{"formula": "trigonal MnBPO₄(OH)₂", "sg": "P3₂21, No. 154", "xc": "r2SCAN+U", "volume per atom [Å³ per atom]": 9.7}
{"formula": "rhombohedral Au₂CuSn intermetallic", "sg": "R3m, No. 160", "xc": "DFT (r2SCAN)", "volume per atom [Å³ per atom]": 18.9}
{"formula": "Ca3Mn2O6", "sg": "I4/mmm", "xc": "r2SCAN+U", "volume per atom [Å³ per atom]": 12.1}
{"formula": "orthorhombic Ca₂Au₃Ga₅ intermetallic", "sg": "Cmc2₁, No. 36", "xc": "DFT (r2SCAN)", "volume per atom [Å³ per atom]": 19.3}